First-principles data

PBEsol+D3 run on Sr2SnO2S2 in C2/m finished: E_f = -2.2 eV/atom
r2SCAN run on MnCo7 in P-6m2 (remark: doubtful) finished: E_f = 0.0 eV/atom